DFT results

We ran DFT-PBEsol on Cd substituting for Pd (site 1 of 5) in MgPd14Sb (space group P4/mmm) (1 in 28) and found that its substitution energy is -1.0 eV. We ran DFT-HSE06 on a Cu-for-Mg substitution (Cu$_{Mg}$) (site 1 of 3) in Mg$_{3}$Sc$_{2}$SiO$_{8}$ (space group Cm) (1 of 6 replaced) and found that its substitution energy is 4.5 eV. We ran DFT-r2SCAN on a Cd-for-Au substitution (Cd$_{Au}$) in BaCa$_{2}$Au$_{2}$ (space group I4/mmm) (1 of 10 replaced) and found that its substitution energy is 1.2 eV. When a Cd-for-In substitution (Cd$_{In}$) (site 3 of 3) in Ba$_{2}$Mg$_{3}$In$_{4}$Al (space group P$\bar{4}$m2) (1 of 16 replaced) is calculated with DFT (LDA) (remark: doubtful: it includes the strain energy of another functional's geometry), the substitution energy is 0.4 eV.